Computed values

[r²SCAN] TbMnSi (P4/nmm) (remark: 4f moments left out): magnetic moment = 0.00 μB per atom